Compound	Functional	Remark	Result
O-terminated diamond (111)/Pt2Sn3 interface	r2SCAN	-	interfacial energy -1.82 J m⁻²
ZnSe (110)/Y3Si5 interface	r2SCAN	-	interfacial energy -0.51 J m⁻²
P6422 TaSi2(0001) on R-3m MgB9N(0001)	r²SCAN+rVV10	-	smallest cross-interface atomic separation 2.16 Å; potential step due to the interface dipole -0.05 eV
GdSi2 on ZnO(0001)	r²SCAN with HSE06 band edges	this method failed its lab check; 4f levels left out	n-type Schottky barrier height -0.98 eV; p-type Schottky barrier height 3.48 eV
Ru2Si on Si(111), with segregated Al	r²SCAN with HSE06 band edges	this method failed its lab check	n-type Schottky barrier height 0.66 eV; p-type Schottky barrier height 0.46 eV
TiSi2 on Si(111), with segregated Mo	r²SCAN with HSE06 band edges	this method failed its lab check	n-type Schottky barrier height 0.45 eV; p-type Schottky barrier height 0.67 eV
R-3c Ga2O3(0001) on P42/mbc SeO2(100)	r²SCAN+rVV10 with HSE06 band edges	-	VBO (Ga2O3 relative to SeO2) 2.82 eV; CBO (Ga2O3 relative to SeO2) 2.43 eV
GaN (000-1)/HfRh interface	r2SCAN	-	interfacial energy 1.03 J m⁻²